Calculated properties

formula & symmetry & case & theory & remark & result \\
\hline
GeSi3C4 & Cm & - & DFT-PBE & - & directionally averaged hole effective mass (harmonic mean) 0.659 m_e \\
ordered Sn$_{0.25}$Ge$_{0.75}$Se & #6 & - & DFT (LDA) & - & directionally averaged hole effective mass (harmonic mean) 0.356 m_e \\
CaCN2 & R-3m & -1.2% uniaxial strain along [11-20] & DFT-PBE & - & directionally averaged hole effective mass (harmonic mean) 0.869 m_e; ΔE vs. the undeformed cell 0.589 meV/atom; axial stress under uniaxial loading (tensile positive) -0.936 GPa \\
BaSr$_2$O$_3$ & #164 & - & DFT-r2SCAN & doubtful & directionally averaged hole effective mass (harmonic mean) 1.159 m_e \\